Computed values

crystal	system	theory	remark	share of the conduction band edge on W [%]	spin splitting of the conduction band edge (minority minus majority) [eV]
anatase TiO2 (I41/amd) with W on 3.12% of the Ti sites (9.1×10²⁰ cm⁻³)	periodic array of neutral dopants, at the undoped r2SCAN lattice, no spin-orbit coupling	LAK on r²SCAN geometries	not checked against measurements	6.8	0.084